Simulation summary

compound	space group	case	functional	remark	result	experimental value
GeP4Si2Zn	I-4, no. 82	-	DFT-PBE	-	energy of formation -0.1 eV/atom	-
AlCoNbRu	P4mm, no. 99	uniaxial [001] strain of +2%	SevenNet-0 (machine-learned potential)	doubtful: it relaxed to a cell whose proportions differ from the given one's by over 8%; without LO-TO splitting	top optical phonon 309 cm-1	-
NRuV	I-4m2, no. 119	-	DFT (r2SCAN)	-	volume 11 Å³/atom	-
hexagonal dicobalt germanide	-	-	DFT (LDA)	doubtful: it includes the strain energy of another functional's geometry	energy of formation -0.1 eV/atom	-
As2In4NP	Cm, no. 8	-	WC	doubtful: it includes the strain energy of another functional's geometry	energy relative to the Pm order with 62% unlike pairs 13.95 meV/atom	-
ordered Na3OCl0.5I0.5	P4/mmm, no. 123	-	DFT-PBE	-	energy of formation -1.4 eV/atom	-
Ga3AsSb2	Imm2	-	DFT-PBEsol	doubtful	density 5.481 g/cm³	-
As3CuMg4	P-6m2, no. 187	-	DFT-PBE	-	energy of formation -0.2 eV/atom	-
S4VW	P-6m2, no. 187	uniaxial [1-100] strain of +0.5%	DFT-PBE	-	net moment 0.1 μB/atom	-
Al2InN6Sc3	Cm, no. 8	(001) biaxial strain, ε = +1.5%	DFT-PBEsol	doubtful	mean electron mass 0.50 m_e	-
NbSe5Ta	Pm, no. 6	-	MACE-MPA-0 (machine-learned potential)	-	energy of formation -0.4 eV/atom	-
AsIn2N	P3m1, no. 156	-	r²SCAN+D3(BJ)	doubtful	mean Fermi velocity 3.661 10⁵ m/s	-
Co2NiSi6	Immm, no. 71	-	DFT-PBE	-	volume 13 Å³/atom	-
spinel copper(II) gallate	-	-	DFT-PBE	-	density of states within about 0.4 eV of the Fermi level 0.459 states/eV per atom; spin polarisation near the Fermi level -79.27 %; largest spin moment on one atom 0.612 μB	-
Ba4HfO12Sn3	Im-3m, no. 229	-	DFT-PBE	-	density 7.202 g/cm³; mean distance to the nearest neighbour 2.267 Å; lattice constant a 8.379 Å; mean distance from the Hf site to its 6 nearest neighbours 2.090 Å	-
O3-NaO2Rh	R-3m, no. 166	(0001) biaxial strain, ε = -3%	DFT-PBEsol	doubtful	hole mass (harmonic mean over directions) 3.172 m_e	-
NiReSb	F-43m, no. 216	-	MACE-MPA-0 (machine-learned potential)	-	volume 17 Å³/atom	-
Sb2Te3 (antimony telluride)	-	isolated sheet	PBE+D3(BJ)	-	calculated smallest direct gap 0.962 eV	-
WMoIrO9	P4mm	at 12 GPa	DFT-PBEsol	doubtful: the average over energy may be far from the value at the Fermi level itself, and can even change the other way	density of states within about 0.4 eV of the Fermi level 0.261 states/eV per atom	-
ordered WS1.25Se0.75	P3m1, no. 156	(0001) biaxial strain, ε = -3%	DFT (LDA)	-	calculated smallest direct gap 1.460 eV	-
α-PbO2-type tin dioxide	Pbcn, no. 60	-	SCAN	doubtful: it includes the strain energy of another functional's geometry	energy of formation -1.9 eV/atom	SnO2 (rutile, P42/mnm): formation enthalpy = -138.8 kcal/mol
ordered Ta0.2Nb0.8C	R-3m, no. 166	(0001) biaxial strain, ε = +4.5%	PET-OMAD-S (machine-learned potential)	-	energy relative to the unstrained cell 55.36 meV/atom; mean in-plane stress, positive in tension 18.50 GPa	-
CdZnSeTe	P3m1	-	Stillinger-Weber (force field)	-	lowest optical phonon at the zone centre (negative if imaginary) 69.04 cm⁻¹	-
AgF2Na	R-3m, no. 166	-	PBE+D3	doubtful	lowest optical phonon at the zone centre (negative if imaginary) 80.72 cm⁻¹	-